Simulation summary

compound, space group, functional, excess of the minimum direct energy gap over E_g as predicted by the optimally tuned hybrid [eV], optimally tuned α_SR [%], Wannier spread Ω of the orbital used for tuning [Å²]
MgZn2O3, R3m, an optimally tuned hybrid with spin-orbit coupling, 0.00, 33.4, 0.88